Calculated properties

We ran DFT-r2SCAN on ZrMoSi (I4/mmm) and found that its mean density of states in a window of roughly ±0.2 eV centred on EF is 0.489 states/eV per atom, its GH is 49.11 GPa, its Hill-averaged Young's modulus is 134.7 GPa, its elastic constant C11 is 193.3 GPa, its elastic constant C12 is 187.5 GPa and its elastic constant C13 is 121.4 GPa.
We ran rMS-RPBEl on Mn4Ga2GeC (P-3m1) and found that its mean density of states in a window of roughly ±0.2 eV centred on EF is 0.558 states/eV per atom, its spin polarization around the Fermi energy is -28.75 % and its maximum local spin moment is 3.396 μ_B.
We ran DFT (LDA) on CrB-type niobium monoboride (Cmcm) ([100] axis strained by +2%, remaining dimensions unchanged) and found that its mean density of states in a window of roughly ±0.2 eV centred on EF is 0.248 states/eV per atom and its mean magnitude of the group velocity on the Fermi surface is 5.674 10⁵ m/s.
We ran r2SCAN+rVV10 on TaPt2S2Se4 (P3m1) and found that its mean density of states in a window of roughly ±0.2 eV centred on EF is 0.258 states/eV per atom.
We ran WC on Ta5Ru (C2/m) (biaxial ε∥ = -0.5%, (001) plane) and found that its mean density of states in a window of roughly ±0.2 eV centred on EF is 0.701 states/eV per atom.
We ran DFT-PBEsol on Cu2GaMnSe4 (I-42m) and found that its mean density of states in a window of roughly ±0.2 eV centred on EF is 0.321 states/eV per atom, its spin polarization around the Fermi energy is 98.47 % and its maximum local spin moment is 3.751 μ_B.
We ran AM05 on MoRu2Ni (P4/mmm) ([100] axis strained by +1.6%, remaining dimensions unchanged) and found that its mean density of states in a window of roughly ±0.2 eV centred on EF is 0.700 states/eV per atom, its mean magnitude of the group velocity on the Fermi surface is 4.407 10⁵ m/s, its strain energy Es is 4.776 meV atom⁻¹ and its uniaxial normal stress (compression negative) is 7.311 GPa.
We ran DFT (LDA) on Os4IrCoSi2 (P-4m2) and found that its mean density of states in a window of roughly ±0.2 eV centred on EF is 0.616 states/eV per atom, its GH is 116.8 GPa, its Hill-averaged Young's modulus is 315.4 GPa, its elastic constant C11 is 439.5 GPa, its elastic constant C12 is 335.3 GPa and its elastic constant C13 is 275.5 GPa.
When FeSi-type PtAl ([001] axis strained by -2.4%, remaining dimensions unchanged) is calculated with DFT-PBEsol, the mean density of states in a window of roughly ±0.2 eV centred on EF is 0.192 states/eV per atom, the strain energy Es is 9.055 meV atom⁻¹ and the uniaxial normal stress (compression negative) is -8.418 GPa.
When Mg2Cd3InCu2 (C222) is calculated with DFT-r2SCAN, the mean density of states in a window of roughly ±0.2 eV centred on EF is 0.296 states/eV per atom.
We ran DFT-PBEsol on ordered ScTe0.5S0.5 (R3m) (remark: doubtful: the k-mesh, or the interpolation on it, may be too coarse) and found that its mean density of states in a window of roughly ±0.2 eV centred on EF is 0.216 states/eV per atom and its mean magnitude of the group velocity on the Fermi surface is 2.981 10⁵ m/s.
When Mg2Ir2Ga3 (C2/m) is calculated with DFT (LDA), the mean density of states in a window of roughly ±0.2 eV centred on EF is 0.371 states/eV per atom.
When Pt3Ni3Ge4 (Cm) (pressure: 10 GPa) is calculated with DFT (LDA), the mean density of states in a window of roughly ±0.2 eV centred on EF is 0.404 states/eV per atom.
When TiIrCuIn (F-43m) (biaxial ε∥ = +1.6%, (111) plane) is calculated with SCAN, the mean density of states in a window of roughly ±0.2 eV centred on EF is 0.789 states/eV per atom and the mean magnitude of the group velocity on the Fermi surface is 3.132 10⁵ m/s.
When ReNi4 (I4/m) is calculated with HISS+SOC, the mean density of states in a window of roughly ±0.2 eV centred on EF is 0.327 states/eV per atom.
We ran DFT-r2SCAN on Y3Fe2B2N3 (I4/mmm) ((101)-layered antiferromagnetic order) and found that its mean density of states in a window of roughly ±0.2 eV centred on EF is 0.391 states/eV per atom, its maximum local spin moment is 1.603 μ_B and its total energy with respect to the ferromagnetically initialised solution is 285.7 meV per Fe atom.
When Mn2CoSn (F-43m) (pressure: 10 GPa) is calculated with DFT-r2SCAN, the mean density of states in a window of roughly ±0.2 eV centred on EF is 0.603 states/eV per atom, the mean magnitude of the group velocity on the Fermi surface is 3.608 10⁵ m/s, the spin polarization around the Fermi energy is -46.39 % and the maximum local spin moment is 3.729 μ_B.
We ran DFT (LDA) on TiMo2S6 (P-31m) (on the lattice of TiSn2S6) and found that its mean density of states in a window of roughly ±0.2 eV centred on EF is 1.035 states/eV per atom and its maximum local spin moment is 0.000 μ_B.
When Zr3Co2Cu (P4/mmm) is calculated with MS0, the mean density of states in a window of roughly ±0.2 eV centred on EF is 1.011 states/eV per atom.
When Zr8MnNi (C2/m) is calculated with DFT-PBEsol, the mean density of states in a window of roughly ±0.2 eV centred on EF is 1.219 states/eV per atom.
When Sb2AlP2As (I4/mmm) is calculated with DFT-r2SCAN (remark: doubtful), the mean density of states in a window of roughly ±0.2 eV centred on EF is 0.173 states/eV per atom.
When delafossite RhPdO2 is calculated with DFT-PBEsol, the mean density of states in a window of roughly ±0.2 eV centred on EF is 0.167 states/eV per atom and the mean magnitude of the group velocity on the Fermi surface is 5.255 10⁵ m/s.
We ran optB88-vdW on Zr2Ni4ZnAl (P-3m1) and found that its mean density of states in a window of roughly ±0.2 eV centred on EF is 0.701 states/eV per atom.
When BaAu3Ni2 (P6/mmm) is calculated with DFT-HSE06, the mean density of states in a window of roughly ±0.2 eV centred on EF is 0.301 states/eV per atom.
We ran DFT-HSE06 on CoRh (P4/nmm) (remark: doubtful) and found that its mean density of states in a window of roughly ±0.2 eV centred on EF is 0.533 states/eV per atom.
When TiPd austenite is calculated with SCAN, the mean density of states in a window of roughly ±0.2 eV centred on EF is 1.359 states/eV per atom and the mean magnitude of the group velocity on the Fermi surface is 3.823 10⁵ m/s.
We ran DFT-PBEsol on FeAlGe (P42/mmc) and found that its mean density of states in a window of roughly ±0.2 eV centred on EF is 0.628 states/eV per atom, its GH is 85.95 GPa, its Hill-averaged Young's modulus is 216.0 GPa, its total energy with respect to the P4/nmm structure is 79.20 meV atom⁻¹, its Hill-averaged Poisson ratio is 0.257 and its longitudinal sound speed in the polycrystalline material is 6.616 km s⁻¹.
We ran AM05 on SrMg2Hg6 (Immm) and found that its mean density of states in a window of roughly ±0.2 eV centred on EF is 0.379 states/eV per atom.
When NbCu (P4/mmm) is calculated with AM05, the mean density of states in a window of roughly ±0.2 eV centred on EF is 0.868 states/eV per atom and the mean magnitude of the group velocity on the Fermi surface is 5.097 10⁵ m/s.
When LaIr2Al2 (I4/mmm) is calculated with optB86b-vdW, the mean density of states in a window of roughly ±0.2 eV centred on EF is 0.522 states/eV per atom.
When VSnS3Se (Pm) is calculated with DFT (LDA), the mean density of states in a window of roughly ±0.2 eV centred on EF is 0.469 states/eV per atom, the spin polarization around the Fermi energy is 53.39 % and the maximum local spin moment is 0.729 μ_B.
We ran WC on Pt5ZnAl2 (Cmmm) and found that its mean density of states in a window of roughly ±0.2 eV centred on EF is 0.164 states/eV per atom.